Simulation summary

GaInY$_2$O$_6$ in P$\bar{6}$m2; DFT-PBE; harmonic average of the effective mass of holes over crystal directions: 1.211 mₑ
HZO in Pmmn, biaxial ε$_∥$ = -0.75%, (001) plane; DFT-PBEsol (remark: doubtful); harmonic average of the effective mass of holes over crystal directions: 1.204 mₑ